## 3C-silicon carbide, substitutional vanadium impurity at the C site, defect charge +3, off-center V resembling an interstitial next to a vacancy, scattering by free carriers excluded, 1e20 defects per cm³
HSE06 (partly with r2SCAN force constants) + T-matrix and Boltzmann transport results
remark: the same calculation in r2SCAN missed its lab check on dopants that give free carriers; may not be converged in the phonon mesh
phonon thermal conductivity at room temperature with the defect's mass mismatch but unchanged force constants: 304 W/m·K